Simulation summary

compound & symmetry & case & method & result \\
\hline
intermetallic Fe₂PtPdNi₈ & No. 6 & -4.5% uniaxial strain along [001] & LDA & density of states N(E) averaged over approximately E_F ± 0.4 eV 1.136 states/eV per atom; spin polarization P close to the Fermi level -51.52 %; highest spin moment of any atom 2.843 μB \\
Ga₃Al₃N₄P₂ & No. 8 & - & vdW-DF-C09 & density of states N(E) averaged over approximately E_F ± 0.4 eV 0.035 states/eV per atom \\
TaW3S8 & Pmm2 & - & LDA & density of states N(E) averaged over approximately E_F ± 0.4 eV 0.247 states/eV per atom \\
calcium nickel phosphide (Ca₂Ni₆P₅) & No. 139 & +3% uniaxial strain along [001] & PBE & density of states N(E) averaged over approximately E_F ± 0.4 eV 0.581 states/eV per atom \\